Calculated properties

c-boron nitride, Zn replacing B, charge +1, spin 1, about C3v symmetry, nucleus: B with 4 N at 1.52 to 1.57 Å, 1.52 Å from the atom with the most spin, mean of 3 alike; DFT-HSE06 (remark: in a test radical the isotropic part was over 25% off the all-electron value); principal ¹¹B hyperfine value (smallest in size): -5.69 MHz; principal ¹¹B hyperfine value (middle in size): -6.79 MHz; principal ¹¹B hyperfine value (largest in size): -7.76 MHz; core-polarization part of the isotropic ¹¹B hyperfine coupling: 0.49 MHz